Computed values

compound  symmetry  functional  theoretical least direct gap [eV]
CeSeF  P4/nmm  HSE06 hybrid DFT  1.89
Ba2Ni3F10  C2/m  HSE06 hybrid DFT  6.18